Computed values

- Sr2PtBi (#139): r²SCAN+rVV10 E_f -0.80 eV atom⁻¹
- CaPt3Au2 (#191): r2SCAN E_f -0.52 eV atom⁻¹
- Li5MgGaAl (#160): r2SCAN E_f -0.17 eV atom⁻¹
- V4MoO13 (#6): r2SCAN E_f -2.37 eV atom⁻¹
- AlICl6 (#5): rev-vdW-DF2 E_f -0.99 eV atom⁻¹
- Ca2AlGe2 (#127): PBEsol E_f -0.56 eV atom⁻¹
- Tl3POS3 (#160): r²SCAN+rVV10 E_f -0.74 eV atom⁻¹
- SrIr3Ge2 (#191): r2SCAN E_f -0.56 eV atom⁻¹